Simulation summary

intermetallic IrAl3 [P63/mmc], structure type Na3As, shear plane (01-10), shear direction [2-1-10], other σij = 0 / r2SCAN / strain normal to the shear plane at 1.4% shear strain: 0.0 % / strain normal to the shear plane at 3.5% shear strain: 0.1 % / strain normal to the shear plane at 7% shear strain: 0.1 % / strain normal to the shear plane at 10.5% shear strain: -0.3 % / strain normal to the shear plane at 14% shear strain: -0.5 % / strain normal to the shear plane at 17.5% shear strain: -0.6 %
BaF2 (barium fluoride) [Fm-3m], fluorite structure, (111)[11-2] shear, other stress components relaxed / r2SCAN (remark: past the first instability in r2SCAN) / strain normal to the shear plane at 28% shear strain: 1.3 % / strain normal to the shear plane at 31.5% shear strain: 2.1 % / strain normal to the shear plane at 35% shear strain: 3.9 %
Fe [Im-3m], (123)[11-1] shear loading, all other σij = 0 / PBEsol / strain normal to the shear plane at 19.5% shear strain: 2.1 % / strain normal to the shear plane at 21% shear strain: 2.4 % / strain normal to the shear plane at 21.9% shear strain: 2.5 % / strain normal to the shear plane at 22.8% shear strain: 2.7 % / strain normal to the shear plane at 24.5% shear strain: 2.9 %
CoSi [P213], B20 structure, in shear on (001) along [010], other stresses relaxed / r2SCAN / strain normal to the shear plane at 1.4% shear strain: 0.0 % / strain normal to the shear plane at 3.5% shear strain: 0.1 % / strain normal to the shear plane at 7% shear strain: 0.4 % / strain normal to the shear plane at 10.5% shear strain: 0.9 % / strain normal to the shear plane at 14% shear strain: 1.6 % / strain normal to the shear plane at 15.8% shear strain: 2.0 %
NbN (niobium nitride) [Fm-3m], (110)[1-10] shear with a fixed superimposed hydrostatic pressure of 4 GPa, other stresses relaxed to their hydrostatic values, stress and strain in excess of the hydrostatic preload / r2SCAN (remark: in r2SCAN the structure is unstable, or nearly so, even before it's strained) / strain normal to the shear plane at 21% shear strain: 11.0 %
Ru [Fm-3m], (110) equi-biaxial tensile straining with free Poisson relaxation perpendicular to the plane / r2SCAN (remark: past the first instability in r2SCAN) / perpendicular strain ε⊥ at an in-plane biaxial strain of 15%: -7.2 % / perpendicular strain ε⊥ at an in-plane biaxial strain of 16%: -8.2 %
C [P63/mmc], graphitic structure, in shear on (10-10) along [-12-10], other stresses relaxed / r2SCAN+rVV10 (remark: past the first instability in r2SCAN+rVV10) / strain normal to the shear plane at 1.4% shear strain: 0.0 % / strain normal to the shear plane at 3.5% shear strain: 0.1 % / strain normal to the shear plane at 7% shear strain: 0.3 % / strain normal to the shear plane at 10.5% shear strain: 0.6 % / strain normal to the shear plane at 14% shear strain: 1.0 % / strain normal to the shear plane at 17.5% shear strain: 1.7 %